Compound  Space group  Case  Method  Result
Si2GeSn  P3m1  -3% biaxial strain in the (10-10) plane  MGGAC  density of states within about 0.2 eV of the Fermi level 0.076 states/eV per atom
Ni4BP  P4/mmm  -  PBEsol  density of states within about 0.2 eV of the Fermi level 0.484 states/eV per atom; shear modulus (Hill average) 72.18 GPa; Young's modulus (Hill average) 195.8 GPa; elastic constant C11 308.6 GPa; elastic constant C12 188.7 GPa; elastic constant C13 186.9 GPa
W4MoC5  Amm2  -  AM05  density of states within about 0.2 eV of the Fermi level 0.162 states/eV per atom
HfRh2Zn  Fm-3m  -  rVV10  density of states within about 0.2 eV of the Fermi level 0.254 states/eV per atom; mean Fermi velocity 4.221 10⁵ m/s